Calculated properties

SnWO5 in Pm, +1.5% shear strain between [001] and [010]
functional: PBEsol
remark: doubtful: the cells may differ in a second way, such as a distortion that only some of them made, so their differences needn't come from the stated change
electron effective mass: 0.53 m_e

CuGaSiO4 in Cc, biaxial ε_∥ = +3%, (001) plane
functional: r²SCAN
electron effective mass: 1.10 m_e

ZrO2 in P42/nmc
functional: GLLB-SC
electron effective mass: 1.02 m_e

ScGa2In3N6 in C2/m
functional: PBEsol
electron effective mass: 0.14 m_e

GaB5N6 in P-62m, biaxial ε_∥ = -1.6%, (11-20) plane
functional: r2SCAN+D3(BJ)
remark: doubtful
electron effective mass: 0.70 m_e

PbFCl-type SrFBr
functional: r²SCAN
electron effective mass: 0.52 m_e

BaSnS2 in P21/c, under uniaxial strain of +2% in the [010] direction
functional: r2SCAN+rVV10
electron effective mass: 0.62 m_e

Cs3RbPt2Cl12 in P-4m2
functional: PBEsol
remark: doubtful
electron effective mass: 0.99 m_e

Ga6AlP7 in R3m, +3% uniaxial strain along [11-20]
functional: PBE
remark: doubtful
electron effective mass: 0.33 m_e

HfSnS4 in P-3m1, at 0.5 GPa
functional: PBE+D3(BJ)
electron effective mass: 0.44 m_e

Sc2Al3B3N8 in Pm, at 8 GPa
functional: mBJ
electron effective mass: 1.69 m_e

spinel Y2CdS4 in Fd-3m, +3% biaxial strain in the (001) plane, other dimensions held
functional: GLLB-SC
electron effective mass: 0.26 m_e

La3Y3TaNbO14 in P1, biaxial ε_∥ = +1.6%, (001) plane
functional: SCAN
remark: doubtful
electron effective mass: 1.76 m_e

TiSiO4 in Cmmm
functional: PBE
electron effective mass: 0.83 m_e

Ba3SrNb2O9 in P-3m1, biaxial ε_∥ = +1.5%, (0001) plane
functional: PBE
electron effective mass: 0.87 m_e

ZrSn3S8 in R-3m, under uniaxial strain of -3% in the [0001] direction
functional: GLLB-SC
electron effective mass: 0.47 m_e

AlNbO4 in Pbcn, biaxial ε_∥ = +1.2%, (001) plane
functional: r²SCAN
electron effective mass: 1.09 m_e

β-Si3N4, biaxial ε_∥ = +2%, (10-10) plane
functional: GFN1-xTB (tight binding)
remark: doubtful
electron effective mass: 1.37 m_e
measured: Si3N4 (amorphous): electron mass 0.5 m_e (film, approximate value)

cinnabar-type HgSe
functional: LDA
electron effective mass: 1.48 m_e
measured: HgSe (zinc blende, F-43m): electron mass 0.03 m_e

CSi9 in I-4
functional: LDA
electron effective mass: 0.25 m_e

ordered Ge0.25Si0.75C in P3m1, under uniaxial strain of +1.5% in the [0001] direction
functional: WC
electron effective mass: 0.35 m_e

ordered Mo0.25W0.75S2 in Imm2, +1.6% (001) biaxial strain, out-of-plane dimension fixed
functional: optB88-vdW
remark: doubtful
electron effective mass: 0.58 m_e

HfSnSi2O8 in I-4m2
functional: PBE
electron effective mass: 0.41 m_e

wurtzite AlN in P63mc
functional: PBE+D3(BJ)
electron effective mass: 0.35 m_e

cubic SrF2, +1.6% (110) biaxial strain, out-of-plane dimension fixed
functional: PBEsol
electron effective mass: 0.51 m_e

SnZnS2 in R3m, at the lattice parameters of SnZnSe2
functional: optB86b-vdW
electron effective mass: 0.40 m_e

NbOBrI, sheet, both in-plane lattice constants changed by +1.5%
functional: LAK
electron effective mass: 0.62 m_e

ZrSiC2 in R3m
functional: LDA (VWN)
electron effective mass: 0.49 m_e

ordered WS1.5Te0.5 in Imm2
functional: PBE+D3(BJ)
electron effective mass: 0.44 m_e

Cd3PbS2Se2 in Pm
functional: PBE
electron effective mass: 0.18 m_e

tetragonal BaTiO3, pressurized to 5 GPa
functional: PBE
electron effective mass: 0.61 m_e
measured: BaTiO3 (P4mm) at ambient pressure: electron mass 6.5 m_e

KYS2 in R-3m
functional: PBEsol
electron effective mass: 0.54 m_e